Computed values

Ba2IrH5 in I4mm by r²SCAN+rVV10 (remark: doubtful: it includes the strain energy of another functional's geometry) => formation energy from the elements -0.68 eV atom⁻¹
Zr2HfIn3 in P4/mmm, No. 123 by DFT (PBEsol) => formation energy from the elements -0.34 eV atom⁻¹
LiMgTlO3 in Imm2 by DFT-LDA (remark: doubtful: it includes the strain energy of another functional's geometry) => formation energy from the elements -1.91 eV atom⁻¹
FrInS2 in C2/c, No. 15 by PET-MAD-S 1.6+D3(BJ) (machine-learned potential) => formation energy from the elements -1.17 eV atom⁻¹
Sr2NF in R-3m by PET-MAD-S 1.6 (machine-learned potential) => formation energy from the elements -2.11 eV atom⁻¹
Zr4N3 in R-3m, No. 166 by r²SCAN+SOC (remark: doubtful: it includes the strain energy of another functional's geometry) => formation energy from the elements -1.71 eV atom⁻¹
LaMnFeGe2 in I-4m2, No. 119 by r2SCAN meta-GGA => formation energy from the elements -0.51 eV atom⁻¹
Ag2CdSiS3Se in Cm, No. 8 by r2SCAN meta-GGA => formation energy from the elements -0.54 eV atom⁻¹
ordered Ge0.25Sn0.75O2 in Pmmm, No. 47 by rVV10 (remark: doubtful: it includes the strain energy of another functional's geometry) => formation energy from the elements -1.75 eV atom⁻¹
HfRuCoSi in F-43m, No. 216 by OFR2 => formation energy from the elements -0.61 eV atom⁻¹
K2PtSe2 in Cmc21, No. 36 by TM (remark: doubtful: it includes the strain energy of another functional's geometry) => formation energy from the elements -0.89 eV atom⁻¹
ordered AgScS0.5Se1.5 in C2, No. 5 by HSE06 hybrid DFT => formation energy from the elements -1.20 eV atom⁻¹
TiPt2S2Se4 in P3m1, No. 156 by r²SCAN+rVV10 (remark: doubtful: it includes the strain energy of another functional's geometry) => formation energy from the elements -0.77 eV atom⁻¹
LuScTa2O8 in P2 by r2SCAN meta-GGA => formation energy from the elements -3.52 eV atom⁻¹
Ti2V2Ir in I4/mmm, No. 139 by LAK => formation energy from the elements -0.50 eV atom⁻¹
AuNi2Si in I4/mcm, No. 140 by SCAN (remark: doubtful: it includes the strain energy of another functional's geometry) => formation energy from the elements -0.27 eV atom⁻¹